Calculated properties

1. bare, unpassivated (001) surface of the C54 polymorph of TiSi$_{2}$, surface Ti atom (bonded to 7 Si, and to F of the adsorbate; level with the adsorbate-free surface's top heavy atom) beside intact adsorbed SiF4, coverage 0.64 per nm²: RPBE ΔSCF on r2SCAN+rVV10 geometries (remark: its lab check passed, but had no case like this; the thin slab distorts; the surface is metastable, as it has a lower form; a bond of the surface opens) Ti 2p3/2 relative binding energy (substrate line set to zero) 0.72 eV